With r²SCAN+rVV10, we obtain for Tl₃TaTe₄ (thallium tantalum telluride) (I4̄3m, #217) a mean atomic volume of 35.6 A^3/atom.

Calculations on lanthanum lutetium oxide (R3c, #161) with r2SCAN meta-GGA yield a mean atomic volume of 15.0 A^3/atom.

Calculations on VOsB₄ (vanadium osmium boride) (P6₃/mmc, #194) with r2SCAN meta-GGA yield a mean atomic volume of 8.6 A^3/atom.

With r²SCAN+rVV10, we obtain for BaNdAgS₃ (barium neodymium silver sulfide) (Cmcm, #63) a mean atomic volume of 25.2 A^3/atom.